First-principles data

Task: estimate the rev-vdW-DF2 result for the reaction RuCl* → Ru* + Cl* on Ru/Si-terminated CsCl-type RuSi(110) precovered with 14.4 Si per nm² (0.97 nm² cell) (remark: the surface itself rearranges).
Answer: Ru-Cl distance in the transition state (breaking bond) 2.90 Å, magnitude of the transition state's imaginary frequency (rigid slab) 47 cm-1, net Bader charge on the adsorbate in the transition state -1.34 e and zero-point correction to the forward barrier -0.01 eV